Compound, Space group, Functional, Remark, Mixing energy relative to Zn2GeSiAs4 and Zn2GeSiSb4 in the I-4 structure [meV per atom]
Zn2GeSiSb2As2, #5, PBEsol+SOC, doubtful: it includes the strain energy of another functional's geometry, 28.89